Calculated properties

Na2Ni2PtO6 in C2/m / r²SCAN+U / mean atomic volume 11.2 Å³ per atom
HfRhAu2 in P4/nmm / r2SCAN / real part of the dielectric constant at a wavelength of 633 nm 6.0 / ε″(633 nm) 16